Calculated properties

Task: estimate the PW6B95-D3(BJ)//ωB97X-D3(BJ) result for the precursor complex for the gas-phase SnCl₂ + SiF₂ → Sn(SiClF₂)Cl insertion (singlet) (remark: not checked against measurements).
Answer: H_rel (298 K, separated reactants as zero) -48.7 kJ/mol

Q: What does binary-encounter-Bethe (BEB) theory on Hartree-Fock orbitals with an ωB97M-V threshold give for gaseous LaEt2(OH) (name: diethyl(hydroxo)lanthanum) (remark: not checked against measurements)?
A: The kiz (Maxwellian, Te = 2 eV) is 1.4e-15 m³/s, the kiz (Maxwellian, Te = 3 eV) is 7.3e-15 m³/s, the kiz (Maxwellian, Te = 5 eV) is 3.5e-14 m³/s and the kiz (Maxwellian, Te = 10 eV) is 1.5e-13 m³/s.

Task: estimate the RPBE on rescaled r2SCAN geometries result for the bound F–vacancy pair, with the vacancy on the Ti site, in titanium(IV) carbide (space group Fm-3m) (F next to 5 Ti and 2 C, host C displaced off the lattice sites, including the vacancy's formation, F taken from HF with release of H2, removed Ti referred to the pure element) (remark: not checked against measurements).
Answer: solution energy without ZPE correction 4.14 eV and ZPE-corrected solution energy (ZPE from r2SCAN) 4.09 eV

Task: estimate the r2SCAN ΔSCF result for the chlorine–boron complex (Cl_C–B_Si) in 4H-carborundum (4H polytype, charge +2, on the Si site with 4 C at 1.88 to 1.89 Å and the C site with 4 Si at 1.88 to 1.90 Å, atom: C with 1 B at 1.64 Å and 3 Si at 1.90 to 1.93 Å, 1.6 Å from the defect) (remark: such values missed their lab check).
Answer: C 1s binding energy shift with respect to the corresponding site in the pristine bulk 0.85 eV, C 1s XPS chemical shift vs. the mean of all carbon sites in the defect-free crystal 0.82 eV, C 1s initial-state CLS vs. the equivalent site in defect-free bulk 0.87 eV and final-state term of the C 1s CLS (referenced to the equivalent site in the defect-free bulk) -0.02 eV

Q: What does r2SCAN give for Pca2₁ ZrO₂ ((011) film at +2% biaxial strain, uniform polarization reversal through the tetragonal structure) (remark: the same calculation in r2SCAN+rVV10 missed its lab check; real films switch at far lower fields)?
A: The Ec,int from the path's maximum slope, forward direction is 9.2 MV/cm and the intrinsic coercive field from the maximum slope of the switching path, backward is 9.2 MV/cm.

Q: What does transition-state theory on rev-vdW-DF2 on r2SCAN+rVV10 geometries give for one Se atom on free-standing monolayer h-BN with a 21.8° tilt grain boundary of pentagons and heptagons containing B–B bonds (the relaxed defect's two sides differ, and one is called the upper) (remark: not checked against measurements; bonds of the sheet break open; the atom probably desorbs more easily than it passes; rough, by a factor of ten or more; no tunnelling)?
A: The decadic log of the permeation rate constant (s⁻¹) from the landing site, approach from above, 25 °C is -79.8 and the decadic log of the permeation rate constant (s⁻¹) from the landing site, approach from above, 400 °C is -28.5.

Q: What does RPBE give for an ordered alloy with Fe on 1 of 16 Mo sites in Mo (space group Im-3m) (neutral Mo15Fe cell of symmetry Pm-3m, in tension along [100], other stresses relaxed)?
A: The Cauchy stress at 12.5% tensile strain is 24.2 GPa, the Cauchy stress at 13.8% tensile strain is 23.5 GPa and the Cauchy stress at 15% tensile strain is 22.1 GPa.

Task: estimate the r2SCAN-D4//ωB97X-D3(BJ) result for the protolytic elimination of HCl from TaCl₄I + HI to form TaCl₃I₂ in the gas phase (remark: the same calculation in ωB97M-V missed its lab check on transition metals' reaction enthalpies).
Answer: enthalpy change from reactants to products at 298 K 15.8 kJ/mol

Task: estimate the HSE06 on r2SCAN+rVV10 geometries result for Sr/Hf co-substituted wurtzite AlN with cation-site fractions of 12.5% Sr and 12.5% Hf (stress-free, one quasi-random Al36Sr6Hf6N48 cell, uniform polarization reversal through the layered hexagonal structure).
Answer: calculated electronic band gap (at the transition state) 2.78 eV

Q: What does r2SCAN+rVV10//rev-vdW-DF2 give for the reaction Al(Me-amd)(C2H5)* → Al(Me-amd)* + C2H5* on Al/Cu-terminated η2-CuAl(001) (axes b < c < a) (Me-amd: N,N'-dimethylacetamidinate) (remark: the same calculation in rev-vdW-DF2 missed its lab check; a much lower path may exist)?
A: The activation energy from the adsorbed reactant is 1.69 eV.

Q: What does PBEsol on HSE06 geometries give for a Si dangling bond (backed by three C) with B in place of the Si (charge 0; 1.2 Å into the 4H-SiC from the interface at the Si face (0001) of 4H-SiC; nearest its centre are B at 0.0 Å, C at 1.6 Å and C at 1.6 Å) in a stack of SiO₂/4H-SiC (polar faces) (remark: atoms' shifts narrowly missed their lab check; one small model of the interface)?
A: The defect-induced ΔEB(C 1s) (initial state, one atom 1.6 Å from the defect center, lower of 2 distinct values there) is 0.14 eV, the initial-state C 1s core-electron binding energy shift (ΔCEBE) induced by the defect on one atom lying 1.6 Å from its centre, the higher in value of 2 classes at that radius is 0.25 eV, the initial-state C 1s binding energy shift due to the defect, for a single atom 1.7 Å from the defect centre is 0.36 eV, the defect-induced ΔEB(Si 2p) (initial state, one atom 2.7 Å from the defect center, lower of 2 distinct values there) is 0.06 eV, the defect-induced Si 2p XPS binding energy shift in the initial-state approximation, averaged over the 2 atoms forming the higher-valued of 2 sets located 2.7 Å from the center of the defect is 0.14 eV and the initial-state ΔBE(Si 2p) due to the defect (avg. of 2 atoms, lower ΔBE of 2 site types 3.0 Å from defect center) is -0.05 eV.

Task: estimate the r2SCAN ΔSCF on r2SCAN+rVV10 geometries result for a surface Si atom (bonded to Si and 2 Ge, and to C of the adsorbate; 2.0 Å below the adsorbate-free surface's top heavy atom) beside reacted AlMe3 (split into C2H6AlCl (with Cl from the slab, on Cl) and CH3 (on Si)) on Si0.5Ge0.5(100)-(2×1), with one Cl on each dimer atom (coverage 0.82 per nm²) (remark: its lab check passed, but had no case like this; one random arrangement of the alloy; other products may be lower).
Answer: Si 2p3/2 core-level binding energy (CLBE, from the surface's pre-adsorption vacuum level, aligned to one measured peak) 105.40 eV, ΔBE(Si 2p3/2) vs. the substrate peak 0.09 eV, initial-state contribution to the Si 2p3/2 core-level shift relative to the substrate peak -0.12 eV and Si 2p3/2 final-state shift vs. the substrate line 0.21 eV

Task: estimate the HSE06 result for Zr on Al's site in Al2SbAs (space group P-4m2) (an ordered alloy).
Answer: shortest Zr–As bond length, q = +1 2.60 Å, Zr dopant offset from the lattice site at q = +1 0.16 Å, shortest Zr–As bond length, q = 0 2.63 Å and Zr dopant offset from the lattice site at q = 0 0.34 Å

Task: estimate the PBE0-D3(BJ)/SMD//B3LYP-D4 result for Si–N bond cleavage by H₃PO₄ together with H₃O⁺ in the silicon nitride cluster model Si(NH₂)F₂-NHSiH₃ in aqueous solution (3 further explicit waters, etchant at 1 mol/L, its parts already together, associative path) (remark: this method missed its lab check; the vibrations don't confirm a saddle).
Answer: first transition-state free energy referenced to the reactants at infinite separation (silicon–oxygen bond formation, 25 °C) 20.3 kJ/mol

Q: What does r2SCAN give for interstitial H in amorphous Sn-Zn oxide (Sn:Zn = 1:1) (mean over samples) (remark: a learned potential made the glass; not checked against measurements; the RPA puts such levels lower in energy)?
A: The Ec − E(+1/-1) between the ground-state sites of the two charge states (q = -1: hydride only) is -1.18 eV.

Task: estimate the r2SCAN result for S replacing Si at the coincidence heterointerface of the tetragonal polymorph of MoSi₂, (110) face, and the N-terminated (111) face of TiN (one solute atom per 0.71 nm², matched at 4:9 surface cells, rotated by 0.1°, TiN strained by 0.9% and 0.6%) (remark: not checked against measurements; an idealized interface, with no sites tried inside the TiN).
Answer: solute segregation energy to the energetically preferred site from a substitutional site in bulk MoSi₂ (negative if bound) -1.62 eV

Q: What does RPBE at r2SCAN's lattice give for N on O's site next to interstitial H in Cu2O (space group Pn-3m) (charge 0, Cs symmetry, local vibrational mode: the highest of 5, mainly a stretch of N-H) (remark: the structure may be metastable in r2SCAN)?
A: The harm. freq. is 3048 cm^-1.

Task: estimate the r2SCAN result for an O atom (neighbours Ga at 1.85 Å (which has 4 O), In at 2.19 Å (6 O), In at 2.43 Å (5 O), In at 2.50 Å (6 O); 2.85 Å from the defect) at interstitial H (charge -1; as H on metal; nearest metals In at 1.7 Å, In at 3.0 Å, Ga at 3.1 Å, Ga at 3.3 Å and Ga at 3.6 Å) in a-InGaZnO (In:Ga:Zn = 2:3:1) (remark: not checked against measurements; a learned potential made the glass; usually not the lowest form at this charge; without the cell's charged background, about 0.2 eV higher per unit of positive charge; with the core hole its sign may differ).
Answer: initial-state ΔBE(O 1s) vs. the O mean in the defect-free film -0.06 eV and initial-state ΔBE(O 1s) vs. the same atom without the defect -0.36 eV

Q: What does RPBE ΔSCF on r2SCAN+rVV10 geometries give for a C atom (bonded to H and 2 C, and to Ru of the surface; one of 4 alike) of intact adsorbed aniline on clean RuAl(110) surface (coverage 1.00 per nm²) (remark: not checked against measurements)?
A: The core-level C 1s binding-energy shift (relative to C bonded to H and 2 C in gaseous aniline, a mean over 4 such atoms, after adding the adsorbate-free surface's work function) is -0.97 eV.

Q: What does r2SCAN with semicore states give for an In atom (bonded to 6 O at 2.17 to 2.33 Å) in a-InZnO (In:Zn = 2:1) (defect-free, quenched sample 4) (remark: such values missed their lab check, which had only other elements; a learned potential made the glass)?
A: The C_Q (e²qQ/h) of ¹¹⁵In is -166 MHz.

Q: What does r2SCAN+rVV10 give for Ru on Se's site in free-standing monolayer 2H-MoSe2 (remark: a lower bound, as the guest's own compounds aren't counted; not checked against measurements)?
A: The formation energy of the neutral defect (Mo-rich, Ru from hcp Ru) is 3.58 eV and the formation energy of the neutral defect (Se-rich, Ru from hcp Ru) is 4.61 eV.

Task: estimate the PBEsol on r2SCAN geometries result for scandium diffusing by the vacancy mechanism in niobium subnitride (space group P-31m) (on Nb's site, paired with a vacancy of Nb) (remark: the same calculation in r2SCAN missed its lab check).
Answer: Q at fixed vacancy concentration 3.25 eV

Task: estimate the r2SCAN result for an O atom (bonded to 1 In and 2 Ga; 3.84 Å from the defect) at an O vacancy (charge 0; the missing O was bonded to 1 In and 3 Ga; nearest metals Ga at 1.5 Å, Ga at 2.0 Å, Ga at 2.4 Å, In at 2.5 Å and Ga at 3.2 Å) in amorphous In-Ga-Zn oxide (In:Ga:Zn = 1:4:1) (remark: not checked against measurements; a learned potential made the glass; with the core hole its sign may differ).
Answer: initial-state ΔBE(O 1s) vs. the O mean in the defect-free film -0.51 eV and initial-state ΔBE(O 1s) vs. the same atom without the defect 0.11 eV

Task: estimate the B3LYP-D4/C-PCM result for the third transition state in the aqueous cleavage of the Si-Si bond of Si(OH)3-Si(SiH3)3 (a cluster model of silicon) by HF (3 further explicit waters, etchant at 1 mol/L, associative path; at this point: H transfer).
Answer: r(Si–Si_leaving) 4.677 Å and imaginary frequency magnitude 607 cm^-1